Calculations on a C atom (in C6H16HfN2; bonded to 3 H and N; one of 2 alike) of the adsorbed product of the step O-H* + O-Hf(NEtMe)3* → (O)2Hf(NEtMe)2* + HNEtMe (earlier: Hf(NEtMe)4 binds at O-H and loses NEtMe as HNEtMe) on a-SiO2 (4.1 OH/nm²) (θ = 0.69 nm⁻²) with r²SCAN ΔSCF on r²SCAN+rVV10 geometries (remark: its lab check passed, but had no case like this; one small patch, and a learned potential made the glass; the surface is metastable, as it has a lower form; the product may have lower forms) yield a core-level C 1s binding energy (from the vacuum level of the adsorbate-free surface, calibrated to one measured line) of 290.95 eV.